1. Si3Ge (space group P-4m2) in which Cd replaces 2.08% of the Si atoms (7.5×10²⁰ cm⁻³), ordered alloy, periodic neutral dopants, site beside 2 Si and 2 Ge, undoped r2SCAN lattice, site symmetry mm2, no SOC: LAK on r2SCAN geometries (remark: not checked against measurements; another form is close in energy, and other methods may prefer it; its carriers are neither clearly free nor bound) energy of the conduction valley at 0.33 of the way from Γ to Z relative to the band edge (undoped host) 0.156 eV, change on doping in the energy of the conduction valley at 0.33 of the way from Γ to Z relative to the band edge 0.013 eV
2. Si3Ge (space group P-4m2) in which Ti replaces 2.08% of the Si atoms (7.5×10²⁰ cm⁻³), ordered alloy, periodic array of neutral dopants, site beside 2 Si and 2 Ge, at the undoped r2SCAN lattice, no spin-orbit coupling: LAK on r2SCAN geometries (remark: not checked against measurements) energy of the conduction valley at 0.33 of the way from Γ to Z relative to the band edge (undoped host) 0.156 eV